## hcp cadmium [P63/mmc, No. 194]
r²SCAN results
mean density of states in a window of roughly ±0.2 eV centred on E_F: 0.241 states/eV per atom
average v_F: 12.78 10⁵ m/s